First-principles data

compound	space group	method	computed VBM–CBM gap [eV]	lab value
gadolinium aluminum niobium oxide GdAl7Nb8O32	Pm	HSE06	4.87	-
MgO32Si16	P2/m	r2SCAN	2.82	-
Hf24Si7PoO64	P-42m	HSE06	5.03	-
Ca4Mn3Nb4O24SnY4	P1	HSE06	2.45	-
NaCu3Hf2O6	C2/m	HSE06	3.64	-
MgTe	P3m1	HSE06	3.12	MgTe (phase not stated): band gap 3.49 eV
scandium indium selenide ScInSe2	R3m	HSE06	0.39	-
ClLuO4W	P-1	GW (G₀W₀@r²SCAN)	6.29	-